First-principles data

Compound & Space group & Case & Theory & Remark & Result \\
\hline
CoFe3Ni4 & P4/mmm & +4.5% shear strain between [100] and [001] & PBEsol+DMFT & - & theoretical bandgap 0.00 eV \\
orthorhombic AlF$_{14}$In$_{2}$Sc$_{3}$ & No. 44 & - & N12-SX & - & theoretical bandgap 4.57 eV \\
CoNiCl6 & R3m & - & BEEF-vdW & doubtful: the average over energy may be far from the value at the Fermi level itself, and can even change the other way & D(E) averaged from about 0.4 eV below to about 0.4 eV above E$_{F}$ 0.545 states/eV per atom \\
orthorhombic Ag$_{3}$HfNaS$_{4}$ & No. 46 & - & MS0 & doubtful: it includes the strain energy of another functional's geometry & formation energy from the elements -0.72 eV per atom \\
cubic AlFeMgNb & No. 216 & cell parameters taken from MgNbRuAl & PBE0 & - & theoretical smallest direct gap 2.090 eV; max. atomic spin moment m$_{s}$ 0.021 μ_B \\
orthorhombic CuLi$_{7}$ & No. 65 & sheared by +4.5% between the [010] and [100] axes & PBEsol & - & nearest-neighbor distance averaged over all atoms 2.700 angstrom; shortest Li–neighbor distance in the first coordination shell 2.597 angstrom; longest Li–neighbour distance in the first coordination sphere 3.371 angstrom \\
NTi$_{2}$Zn MAX phase & - & - & PBEsol & - & formation energy from the elements -1.14 eV per atom \\
cubic Co$_{7}$Sn & No. 225 & +1.6% uniaxial deformation along [110] & MACE-MPA-0 (machine-learned potential) & - & strain energy 1.904 meV per atom; tension-positive uniaxial stress 3.057 GPa \\